First-principles data

germanium (100) surface in the 2×1 reconstruction with one chlorine atom at each end of every dimer, etch step (*Ge)2(*GeCl)GeCl + H2O(g) → (*Ge)2GeCl(OH) + *GeHCl (H2O breaking the Ge-Ge dimer bond), 1.28 nm² surface cell by transition-state theory on HSE06-D3(BJ)//r2SCAN+rVV10 (remark: r2SCAN+rVV10 missed its lab check on barriers) -> log10 of the rate constant of crossing the barrier in s⁻¹ (from the adsorbed state, 25 °C) -11.9, log10 of the rate constant of crossing the barrier in s⁻¹ (from the adsorbed state, 250 °C) -1.7, log10 of the rate constant of crossing the barrier in s⁻¹ (from the adsorbed state, 600 °C) 3.8
β-Si3N4(0001) slab whose surface carries 6.0 F atoms and 6.0 NH species per nm², etch step (*N)SiF3 + Cl(g) → *N• + SiClF3(g) (Cl• breaking the last Si-N back bond, from the Si side; once the site has reacted with 2 HF), 1.50 nm² surface cell by transition-state theory on rev-vdW-DF2//r2SCAN+rVV10 (remark: r2SCAN+rVV10 missed its lab check on barriers; semilocal DFT tends to lower or remove radicals' barriers) -> log10 of the rate constant of crossing the barrier in s⁻¹ (from the adsorbed state, 25 °C) 3.2, log10 of the rate constant of crossing the barrier in s⁻¹ (from the adsorbed state, 250 °C) 7.1, log10 of the rate constant of crossing the barrier in s⁻¹ (from the adsorbed state, 600 °C) 9.2
bare (10-10) face of AlN, reaction B(C2H5)3(g) → B(C2H5)2* + C2H5* (dissociative adsorption; B(C2H5)2 goes to the N atom and C2H5 to the Al atom) at two top atoms that face each other across a trough (bare Al and bare N), 1.23 nm² supercell by transition-state theory on rev-vdW-DF2//r2SCAN+rVV10 (remark: r2SCAN+rVV10 missed its lab check on barriers) -> log10 of the rate constant of crossing the barrier in s⁻¹ (from the adsorbed state, 1100 °C) 12.3, log10 of the rate constant of crossing the barrier in s⁻¹ (from the adsorbed state, 1350 °C) 12.5, log10 of the rate constant of crossing the barrier in s⁻¹ (from the adsorbed state, 1600 °C) 12.6
hydroxyl-terminated β-Ga2O3(010), 5.8 terminal OH and 5.8 bridging OH per nm², reaction O-GaMe2* + O → O-GaOMe* + Me (ligand's substitution by a radical; following O-H* + GaMe3 → O-GaMe2* + CH4; the grafted Ga is bonded to one O and one OH of the surface), 1.37 nm² surface cell by transition-state theory on HSE06-D3(BJ)//r2SCAN+rVV10 (remark: not checked against measurements; a lower path may exist) -> log10 of the rate constant of crossing the barrier in s⁻¹ (from the adsorbed state, 300 °C) 9.2, log10 of the rate constant of crossing the barrier in s⁻¹ (from the adsorbed state, 400 °C) 9.8
a-InGaZnO4 surface with an areal OH density of 6.9 × 10¹⁴ cm⁻², reaction O-SiH(NMe2)2* + H2O → O-SiH(NMe2)(OH)* + HNMe2 (co-reactant's ligand exchange; following O-H* + SiH(NMe2)3 → O-SiH(NMe2)2* + HNMe2; the grafted Si is bonded to one O of the surface), 1.16 nm² supercell by transition-state theory on RPBE//r2SCAN+rVV10 (remark: r2SCAN+rVV10 missed its lab check on barriers; a higher saddle may lie on the way; one patch of a glass that a learned potential made; this method's largest rise lies between other states) -> log10 of the rate constant of crossing the barrier in s⁻¹ (from the adsorbed state, 300 °C) 11.9, log10 of the rate constant of crossing the barrier in s⁻¹ (from the adsorbed state, 400 °C) 12.0
bixbyite In2O3(111) with a bridging hydroxyl coverage of 3.4 OH/nm², reaction O-H* + InCl3 → O-InCl2* + HCl (first ligand exchange), 1.78 nm² surface cell by transition-state theory on r2SCAN+rVV10 (remark: this method missed its lab check on barriers; a barrierless path may exist; a higher saddle may lie on the way; the products lie above the transition state; the saddle may be that of another motion) -> log10 of the rate constant of crossing the barrier in s⁻¹ (from the adsorbed state, 100 °C) -9.2, log10 of the rate constant of crossing the barrier in s⁻¹ (from the adsorbed state, 200 °C) -4.4, log10 of the rate constant of crossing the barrier in s⁻¹ (from the adsorbed state, 300 °C) -1.3, log10 of the rate constant of crossing the barrier in s⁻¹ (from the adsorbed state, 400 °C) 0.9
F-covered α-quartz SiO2(0001) at 9.7 F nm⁻², etch step (*O)SiF3 + Cl(g) → *O• + SiClF3(g) (Cl• breaking the last Si-O back bond, from the Si side; once the site has reacted with 1 HF), 1.44 nm² surface cell by transition-state theory on HSE06-D3(BJ)//r2SCAN+rVV10 with a CCSD(T) cluster correction (remark: this method missed its lab check on barriers; semilocal DFT tends to lower or remove radicals' barriers) -> log10 of the rate constant of crossing the barrier in s⁻¹ (from the adsorbed state, 25 °C) -22.3
LaF3(0001) slab, ligand transfer F* + TiCl4 → Cl* + TiFCl3, which hands Cl to a top La atom (originally bonded to 9 F; already with 1 Cl in place of as many F), 1.33 nm² surface cell by transition-state theory on ωB97M-V//r2SCAN+rVV10 (remark: r2SCAN+rVV10 missed its lab check on barriers; a lower path may exist; other bonds change too; the products lie above the transition state) -> log10 of the rate constant of crossing the barrier in s⁻¹ (from the adsorbed state, 150 °C) 7.7, log10 of the rate constant of crossing the barrier in s⁻¹ (from the adsorbed state, 250 °C) 8.5, log10 of the rate constant of crossing the barrier in s⁻¹ (from the adsorbed state, 350 °C) 9.1
bare Pt(111), reaction C5H5* → C5H4* + H* (ligand's decomposition on a metal; following CpH → C5H5* + H), 1.07 nm² cell by transition-state theory on r2SCAN+rVV10 (remark: its electronic state is in doubt) -> log10 of the rate constant of crossing the barrier in s⁻¹ (100 °C) -3.4, log10 of the rate constant of crossing the barrier in s⁻¹ (200 °C) 0.3, log10 of the rate constant of crossing the barrier in s⁻¹ (300 °C) 2.8, log10 of the rate constant of crossing the barrier in s⁻¹ (400 °C) 4.5
otherwise clean Si(001)-(2×1) surface whose top layer is Ge, reaction SnH2* → SnH* + H* (decomposition of an adsorbed fragment; the group's H moves to a surface Ge atom that is two bonds from its site) bridging the two atoms of one dimer (Ge and Ge), 2.36 nm² supercell by transition-state theory on HSE06-D3(BJ)//r2SCAN+rVV10 (remark: r2SCAN+rVV10 missed its lab check on barriers) -> log10 of the rate constant of crossing the barrier in s⁻¹ (400 °C) 8.4, log10 of the rate constant of crossing the barrier in s⁻¹ (600 °C) 9.4, log10 of the rate constant of crossing the barrier in s⁻¹ (800 °C) 10.0, log10 of the rate constant of crossing the barrier in s⁻¹ (1000 °C) 10.4
monoclinic HfO2(-111), hydroxylated with 2.3 nm⁻² terminal OH, 2.3 nm⁻² bridging OH and 2.3 nm⁻² H2O, reaction O-H* + SiH3(NiPr2) → O-SiH3* + HNiPr2 (first ligand exchange), 1.31 nm² surface cell by transition-state theory on ωB97M-V//r2SCAN+rVV10 (remark: r2SCAN+rVV10 missed its lab check on barriers; a higher saddle may lie on the way; the products lie above the transition state) -> log10 of the rate constant of crossing the barrier in s⁻¹ (from the adsorbed state, 100 °C) 6.9, log10 of the rate constant of crossing the barrier in s⁻¹ (from the adsorbed state, 200 °C) 7.9, log10 of the rate constant of crossing the barrier in s⁻¹ (from the adsorbed state, 300 °C) 8.6, log10 of the rate constant of crossing the barrier in s⁻¹ (from the adsorbed state, 400 °C) 9.0
silicon (100) surface in the 2×1 reconstruction with one fluorine atom at each end of every dimer, etch step (*Si)2(*SiF)SiF + H2O(g) → (*Si)2SiF(OH) + *SiHF (H2O breaking the Si-Si dimer bond), 1.18 nm² surface cell by transition-state theory on rev-vdW-DF2//r2SCAN+rVV10 (remark: r2SCAN+rVV10 missed its lab check on barriers) -> log10 of the rate constant of crossing the barrier in s⁻¹ (from the adsorbed state, 25 °C) -6.3, log10 of the rate constant of crossing the barrier in s⁻¹ (from the adsorbed state, 250 °C) 1.6, log10 of the rate constant of crossing the barrier in s⁻¹ (from the adsorbed state, 600 °C) 5.8
pristine monoclinic ZrO2(-111), etch step *OH + *OH → *O + H2O(g) (H2O forming from OH and a neighbouring OH; once the site has reacted with 2 HCl), 1.33 nm² surface cell by transition-state theory on r2SCAN+rVV10 (remark: not checked against measurements; the initial surface may have a lower form; the products lie above the transition state) -> log10 of the rate constant of crossing the barrier in s⁻¹ (25 °C) -11.0, log10 of the rate constant of crossing the barrier in s⁻¹ (250 °C) -0.6, log10 of the rate constant of crossing the barrier in s⁻¹ (600 °C) 5.0
bare (110) face of InP, reaction AsH2C(CH3)3(g) → AsHC(CH3)3* + H* (dissociative adsorption; AsHC(CH3)3 goes to the In atom and H to the P atom) at two top atoms that face each other across a trough (bare In and bare P), 1.47 nm² supercell by transition-state theory on rev-vdW-DF2//r2SCAN+rVV10 (remark: r2SCAN+rVV10 missed its lab check on barriers) -> log10 of the rate constant of crossing the barrier in s⁻¹ (from the adsorbed state, 400 °C) 10.5, log10 of the rate constant of crossing the barrier in s⁻¹ (from the adsorbed state, 550 °C) 10.9, log10 of the rate constant of crossing the barrier in s⁻¹ (from the adsorbed state, 700 °C) 11.2
InN(0001)-(2×2):H with N adatoms, reaction CH3(g) + H* → CH4(g) (abstraction by a radical) at a surface N adatom, 1.30 nm² surface cell by transition-state theory on RPBE//r2SCAN+rVV10 (remark: r2SCAN+rVV10 missed its lab check on barriers; a higher saddle may lie on the way; an electron probably moves on adsorption; the barrier may be largely the molecule's release from another site; the surface has already gained unpaired spins) -> log10 of the rate constant of crossing the barrier in s⁻¹ (from the adsorbed state, 400 °C) 8.4, log10 of the rate constant of crossing the barrier in s⁻¹ (from the adsorbed state, 550 °C) 9.3, log10 of the rate constant of crossing the barrier in s⁻¹ (from the adsorbed state, 700 °C) 10.0
uncovered Ag(111) surface, reaction AlMe3 → AlMe2* + Me* (dissociative adsorption), 1.15 nm² surface cell by transition-state theory on r2SCAN+rVV10 (remark: this method missed its lab check on barriers) -> log10 of the rate constant of crossing the barrier in s⁻¹ (from the adsorbed state, 300 °C) 5.9, log10 of the rate constant of crossing the barrier in s⁻¹ (from the adsorbed state, 400 °C) 7.0
F-terminated wurtzite ZnO(10-10) with 11.9 F/nm², ligand transfer F* + BI3 → I* + BFI2, which hands I to a top Zn atom (originally bonded to 4 F and 1 O), 1.34 nm² surface cell by transition-state theory on r2SCAN+rVV10 (remark: this method missed its lab check on barriers; a higher saddle may lie on the way; the products lie above the transition state; the surface is metastable, as it has a lower form) -> log10 of the rate constant of crossing the barrier in s⁻¹ (from the adsorbed state, 150 °C) 11.5, log10 of the rate constant of crossing the barrier in s⁻¹ (from the adsorbed state, 250 °C) 11.8, log10 of the rate constant of crossing the barrier in s⁻¹ (from the adsorbed state, 350 °C) 12.0
bare Au(111), reaction NH3 → NH2* + H* (dissociative adsorption), 1.16 nm² cell by transition-state theory on rev-vdW-DF2//r2SCAN+rVV10 (remark: r2SCAN+rVV10 missed its lab check on barriers) -> log10 of the rate constant of crossing the barrier in s⁻¹ (from the adsorbed state, 300 °C) -4.7, log10 of the rate constant of crossing the barrier in s⁻¹ (from the adsorbed state, 400 °C) -2.2
GaSb(110) clean surface, reaction GaCl3(g) → GaCl2* + Cl* (dissociative adsorption; GaCl2 goes to the Sb atom and Cl to the Ga atom) at two bonded surface atoms (bare Ga and bare Sb), 1.58 nm² surface cell by transition-state theory on HSE06-D3(BJ)//r2SCAN+rVV10 (remark: r2SCAN+rVV10 missed its lab check on barriers) -> log10 of the rate constant of crossing the barrier in s⁻¹ (from the adsorbed state, 400 °C) 6.6, log10 of the rate constant of crossing the barrier in s⁻¹ (from the adsorbed state, 550 °C) 7.7, log10 of the rate constant of crossing the barrier in s⁻¹ (from the adsorbed state, 700 °C) 8.5
clean Si0.75Ge0.25(001)-2×1, strained to the lattice of Si (−1.0%), reaction Bi (adatom) + Si (top layer) → Bi (top layer) + Si (adatom) (an adatom's exchange into the top layer), 2.36 nm² cell by transition-state theory on r2SCAN+rVV10 (remark: not checked against measurements; one random arrangement of the alloy) -> log10 of the rate constant of crossing the barrier in s⁻¹ (400 °C) 3.4, log10 of the rate constant of crossing the barrier in s⁻¹ (600 °C) 5.7, log10 of the rate constant of crossing the barrier in s⁻¹ (800 °C) 7.1, log10 of the rate constant of crossing the barrier in s⁻¹ (1000 °C) 8.0
TiN(111) surface with every next-layer N site occupied by NH, reaction N-H* + ZrCl4 → N-ZrCl3* + HCl (first ligand exchange), 0.93 nm² surface cell by transition-state theory on r2SCAN+rVV10 (remark: this method missed its lab check on barriers) -> log10 of the rate constant of crossing the barrier in s⁻¹ (from the adsorbed state, 100 °C) 7.6, log10 of the rate constant of crossing the barrier in s⁻¹ (from the adsorbed state, 200 °C) 8.8, log10 of the rate constant of crossing the barrier in s⁻¹ (from the adsorbed state, 300 °C) 9.5, log10 of the rate constant of crossing the barrier in s⁻¹ (from the adsorbed state, 400 °C) 10.0